Calculated properties

We ran r2SCAN + transition-state theory with a kT/h prefactor on a C dangling bond with three Si back bonds near the interface of SiO2 on 4H-SiC{0001} polar faces (0.8 Å into the 4H-SiC from interface 2, the C face, (000-1), of 4H-SiC against SiO2, total charge 0, reaction: C-H → bare C + H on a nearby anion) (remark: one path at one site in one model; the same calculation in HSE06 missed its lab check) and found that its log10 of the ZPE-corrected forward rate constant in s⁻¹ at 125 °C is -19.1 and its log10 of the ZPE-corrected forward rate constant in s⁻¹ at 400 °C is -5.8. We ran HISS + transition-state theory with a kT/h prefactor on a regular Si-Si bond site near the interface in model 3 of the SiO2/Si(001) stack (1.6 Å into the Si from interface 1, total charge 0, reaction: Si-Si + HF → Si-F + H-Si) (remark: one path at one site in one model; an end point may not be fully relaxed; not checked against measurements) and found that its log10 of the ZPE-corrected forward rate constant in s⁻¹ at 125 °C is -10.8, its log10 of the ZPE-corrected forward rate constant in s⁻¹ at 400 °C is -0.9, its zero-point-corrected log10 of the reverse reaction rate in s⁻¹ at 125 °C is -14.3 and its zero-point-corrected log10 of the reverse reaction rate in s⁻¹ at 400 °C is -2.9. We ran r2SCAN + transition-state theory with a kT/h prefactor on a regular Si-O bond near the interface of SiO2 on Si0.75Ge0.25(001) strained to Si (0.8 Å into the amorphous SiO2 from interface 1, total charge 0, reaction: Si-O + H2 → Si-H + H-O) (remark: one path at one site in one model; not checked against measurements) and found that its log10 of the ZPE-corrected forward rate constant in s⁻¹ at 125 °C is -27.6, its log10 of the ZPE-corrected forward rate constant in s⁻¹ at 400 °C is -10.8, its zero-point-corrected log10 of the reverse reaction rate in s⁻¹ at 125 °C is 5.7 and its zero-point-corrected log10 of the reverse reaction rate in s⁻¹ at 400 °C is 8.9. When an O vacancy near the interface of amorphous SiO2 on amorphous InGaZnO4 (model 2) (1.8 Å into the amorphous SiO2 from interface 1, total charge 0, reaction: Si-Si + HCl → Si-Cl + H-Si) is calculated with HISS + transition-state theory with a kT/h prefactor (remark: one path at one site in one model; may include a change elsewhere in the stack; not checked against measurements), the log10 of the ZPE-corrected forward rate constant in s⁻¹ at 125 °C is 8.1, the log10 of the ZPE-corrected forward rate constant in s⁻¹ at 400 °C is 10.3, the zero-point-corrected log10 of the reverse reaction rate in s⁻¹ at 125 °C is -36.6 and the zero-point-corrected log10 of the reverse reaction rate in s⁻¹ at 400 °C is -16.1.